Crystal; Space group; System; Method; Remark; Defect concentration for a 10% reduction in lattice thermal conductivity at room temperature [cm^-3]; Defect concentration for a 50% reduction in lattice thermal conductivity at room temperature [cm^-3]
MgO; Fm-3m; B replacing O, q = +3, off-site relaxation to a geometry resembling B_i + neighboring vacancy, w/o free-carrier scattering; PBEsol (partly with r²SCAN force constants) + T-matrix and Boltzmann transport; "the same calculation in r2SCAN missed its lab check on dopants that give free carriers; the defect's scattering is probably a little low"; 1.5e+19; 2e+20